Calculated properties

| compound | space group | system | method | result |
|---|---|---|---|---|
| NiAs-type PV | P6_3/mmc, hexagonal | - | time-dependent r2SCAN | energy of the dominant peak in the electron energy-loss spectrum from time-dependent DFT 21.9 eV |
| Na6Ni3Si34 | R-3m, rhombohedral | temperature: 300 | Boltzmann equation in the hybrid HSE06 | HSE06 mean relative line width of the phonon modes at 300 K from the Peierls-Boltzmann equation 0.99 %; wave-like tunneling fraction of κL at 300 K from the Boltzmann transport equation with HSE06 4.80 % |
| AlGaO3 | R-3, rhombohedral | - | DFT-r2SCAN | mass per unit volume 5.30 g/cm^3; energy relative to competing phases 13 meV atom⁻¹; crystal binding energy relative to isolated atoms 5.68 eV atom⁻¹ |
| Cu2CdSiSeS3 | Cm | - | r2SCAN+rVV10 | volume 20 Å³/atom |
| Li7N2H | R-3m | - | DFT-HSE06 | computed minimum direct band gap 2.41 eV |
| Nb4O10TiV3 | C2/c, monoclinic | - | r2SCAN+U | computed minimum direct band gap 1.38 eV |
| Te4TiZr | P-3m1, trigonal | - | r2SCAN+D4 | bulk modulus B 26 GPa |
| double perovskite Ba2MgMoO6 | - | - | r2SCAN+U | ε(0) 23 |